First-principles data

Compound	Space group	Method	Shortest Cu–N bond length [Å]	Shortest Cu–Cl bond length [Å]
triclinic C13H11Cl2CuN3OS	P-1	r2SCAN+rVV10	2.04	2.21